{"compound": "tetragonal Li3MgPd18W2", "space_group": "I4mm", "method": "r²SCAN", "energy of formation [eV/atom]": -0.23}
{"compound": "orthorhombic yttrium sesquitelluride", "space_group": "Fddd", "method": "WC", "remark": "doubtful: it includes the strain energy of another functional's geometry", "energy of formation [eV/atom]": -1.42}
{"compound": "orthorhombic Ag3Co4Ni", "space_group": "Cmmm", "method": "PBEsol", "mean distance from Co to its 12 nearest neighbours [Å]": 2.628}
{"compound": "D019 Ir3W", "method": "BLYP", "energy of formation [eV/atom]": -0.34}